DFT results

SrRuO₃/t-BaTiO₃ (P4mm)/SrRuO₃ (001) junction with RuO₂-terminated electrodes at zero bias (short circuit), 25 cation planes thick, ending in BaO, cubic perovskite SrRuO3 strained to fit the film, abrupt single-domain model, planes counted from the interface that the polarization points away from | r2SCAN+rVV10 (remark: not checked against measurements) | local density of states at the Fermi energy in cation plane 1 0.025 per eV per cation | local density of states at the Fermi energy in cation plane 2 0.023 per eV per cation | local density of states at the Fermi energy in cation plane 3 0.00090 per eV per cation | local density of states at the Fermi energy in cation plane 4 0.00083 per eV per cation | local density of states at the Fermi energy in cation plane 5 1.7e-05 per eV per cation | local density of states at the Fermi energy in cation plane 6 3.8e-05 per eV per cation